First-principles data

rev-vdW-DF2 run on YPd2ZnGa2 (P-3m1), (11-20) surface, 8.5 Å film (remark: doubtful) finished: density of states within about 0.2 eV of the Fermi level = 0.481 states/eV per atom
mTASK run on Na6S2O9 (No. 139), substitutional nitrogen on the oxygen site (6-fold site), on 1 of 18 sublattice sites finished: reflectance at 589 nm = 2.791 %, refractive index at 589 nm = 1.401, extinction coefficient at 589 nm = 0.000, refractive index at 193 nm = 1.492, extinction coefficient at 193 nm = 0.016
LAK run on low-cristobalite AlPO4(110) surface (No. 20), 10.2 Å thick layer finished: calculated smallest direct gap = 5.970 eV
PBEsol+D3(BJ) run on B4P2AsSb (No. 115), substitutional tellurium on the arsenic site, on 1 of 8 sublattice sites (remark: doubtful: it includes the strain energy of another functional's geometry) finished: substitution energy = 2.2 eV